DFT results

Ti(CH3CH(CH3)O)3(CH3C(CH3)O) adsorbed on Si-terminated C49-TiSi2(021) (axes a < c < b) | rev-vdW-DF2 | shortest Ti–Si bond length between adsorbate and surface: 2.70 Å | shortest Ti-Ti bond length at the adsorbate/surface interface: 3.30 Å | shortest O–Si bond length between adsorbate and surface: 1.80 Å | shortest C–Si bond length between adsorbate and surface: 1.95 Å | shortest O–Ti bond length between adsorbate and surface: 2.10 Å | length of the longest C-C bond within the adsorbed species: 1.52 Å
Ti(N(CH3)2)Cp adsorbed on Si-terminated TiSi(210) (axes b < c < a) | rev-vdW-DF2 | shortest Ti–Si bond length between adsorbate and surface: 2.46 Å | shortest Ti-Ti bond length at the adsorbate/surface interface: 2.88 Å | shortest N–Ti bond length between adsorbate and surface: 2.18 Å | Ti-N bond length of the adsorbed species: 2.13 Å | C-N bond length of the adsorbed species: 1.48 Å | longest intra-adsorbate Ti-C bond length: 2.39 Å